Simulation summary

Ag2S4SiSn (Pmn21) by r2SCAN -> n-type DOS effective mass 1.5 m_0, conduction-band effective DOS at room temperature 4.8e+19 per cm³, energy separation to the next conduction band 0.11 eV, effective mass of a hole (m*_h) 0.64 m_0, hole density-of-states effective mass 2.0 m_0, effective density of states in the valence band at room temperature 7.1e+19 per cm³